First-principles data

polar orthorhombic HfO2 (space group Pca2_1, No. 29), pair made of an interstitial H atom and an Y-for-Hf substitution, charge -1, spin 1/2, about C1 symmetry, nucleus: O with 4 Hf at 2.12 to 2.25 Å and 1 H at 2.32 Å, 2.32 Å from the atom with the most spin by DD-PBE0 on HSE06 geometries (remark: this charge is never the stable one; the electron may be partly the host's own) => ¹⁷O isotropic hyperfine coupling constant -18.8 MHz, anisotropic part b of the ¹⁷O hyperfine interaction (A∥ = a_iso + 2b) -7.27 MHz, C_Q(¹⁷O) -1.38 MHz, atomic spin population (Voronoi partitioning) 0.043 electrons
α-cristobalite SiO2(101) with a single-silanol density of 4.9 nm⁻², band of the bend of OH bonded to Hf and Si (one mode per cell) at the reacting site after the step O-HfBr3* + H2S → O-HfBr2(SH)* + HBr (earlier: HfBr4 binds at O-H and loses Br as HBr), 1.6 nm² per periodic cell by rev-vdW-DF2 (remark: such values missed their lab check in r2SCAN+rVV10; the product may have lower forms) => harmonic frequency ω 1078 cm⁻¹